Simulation summary

| crystal | symmetry | case | theory | result |
|---|---|---|---|---|
| PoCl2 | P4/mmm | started as P4/mmm | DFT (PBEsol) | DOS within ~0.2 eV of EF 0.493 states/eV per atom; ⟨vF⟩ 8.348 10⁵ m/s; single-crystal elastic constant C11 98.57 GPa; single-crystal elastic constant C12 13.57 GPa; single-crystal elastic constant C13 33.54 GPa; single-crystal elastic constant C33 99.74 GPa |
| Sc₅Sb₄Se | I4/m, no. 87 | - | DFT-LDA | DOS within ~0.2 eV of EF 0.293 states/eV per atom |